Calculated properties

With r2SCAN, we obtain for ordered Sr₀.₅Ca₀.₅ZnO₂ (space group P2₁/c) a ρ_calc of 5.20 g/cc, an energy above the convex hull of competing phases of 38 meV atom⁻¹ and a cohesive energy per atom of 4.61 eV atom⁻¹.